| Compound | Symmetry | Case | Method | Remark | Result |
|---|---|---|---|---|---|
| TaCrPt6 | P-6m2 | - | MACE-MPA-0 (machine-learned potential) | without LO-TO splitting | highest-frequency Γ mode without LO–TO splitting 180 cm-1 |
| Fe10AlGa5 | Immm | - | r2SCAN | doubtful: it relaxed to a cell whose proportions differ from the given one's by over 8% | formation energy per atom -0.12 eV/atom |
| Bi$_{2}$P$_{2}$Ti$_{3}$Zr | P$\bar{3}$m1 | 4% unlike-species pairs, P3m1 ordering | HSE06 | doubtful: a label or description may not fit the structure that was computed | density of states N(E) averaged over approximately E$_{F}$ ± 0.4 eV 0.356 states/eV per atom |
| Mg3Cu4In | I4/mmm | - | PET-OMat-S (machine-learned potential) | without LO-TO splitting | highest-frequency Γ mode without LO–TO splitting 283 cm-1 |
| AlGaIn2Sb4 | Amm2 | - | PBEsol | - | incompressibility 46 GPa |
| SrIr2O6 | P-31m | - | HSE06 | - | net magnetization 0.44 Bohr magnetons per atom |
| Al$_{6}$CuRu$_{2}$ | C2/m | uniaxial [100] strain of +2.4%, laterally clamped | r2SCAN | - | density of states N(E) averaged over approximately E$_{F}$ ± 0.2 eV 0.197 states/eV per atom; strain energy 6.839 meV/atom; uniaxial tensile stress (negative in compression) 6.488 GPa |
| Hf$_{2}$SnV | P4/mmm | - | TASK | - | computed bandgap energy 0.00 eV |